[PBEsol+D3] bismuth tellurium iodide (BiTeI), two-dimensional (2D) nanosheet, -0.75% equibiaxial in-plane strain (remark: doubtful): electron affinity χ = 3.91 eV
[r²SCAN] Bi2SeTe2, two-dimensional (2D) nanosheet, -2% in-plane uniaxial strain perpendicular to the shortest lattice vector (remark: doubtful): electron affinity χ = 4.79 eV
[r²SCAN] SSeZr, two-dimensional (2D) nanosheet (remark: doubtful): electron affinity χ = 5.63 eV
[r²SCAN] diantimony tritelluride (Sb2Te3), two-dimensional (2D) nanosheet, +0.5% equibiaxial in-plane strain: electron affinity χ = 4.12 eV
[r2SCAN+rVV10] Br6Mg2Sn, two-dimensional (2D) nanosheet, -0.8% equibiaxial in-plane strain: electron affinity χ = 3.25 eV
[r²SCAN] HfSSe, two-dimensional (2D) nanosheet: electron affinity χ = 5.01 eV
[HSE03] HfSeTe, two-dimensional (2D) nanosheet, +2.4% equibiaxial in-plane strain (remark: doubtful): electron affinity χ = 4.65 eV
[r²SCAN] indium(II) sulfide (InS), two-dimensional (2D) nanosheet: electron affinity χ = 4.38 eV
[RPBE] GeSb2Te4, sheet: electron affinity χ = 3.92 eV
[HSE] zirconium disulphide (ZrS2), two-dimensional (2D) nanosheet: electron affinity χ = 5.03 eV
[GGA-PBE] Hf2S3Se4Sn2Te, two-dimensional (2D) nanosheet: electron affinity χ = 5.72 eV
[r²SCAN] BiSbSe3, sheet (remark: doubtful): electron affinity χ = 5.02 eV
[PBE0@PBE] thallium monoiodide (TlI), two-dimensional (2D) nanosheet, +1.5% equibiaxial in-plane strain: electron affinity χ = 2.00 eV
[HSE] Bi2GeSTe3, two-dimensional (2D) nanosheet (remark: doubtful): electron affinity χ = 4.21 eV
[HSE06@PBE] plumbous iodide (PbI2), two-dimensional (2D) nanosheet: electron affinity χ = 3.74 eV
[HSEsol] Sc2PCl2I, sheet: electron affinity χ = 3.29 eV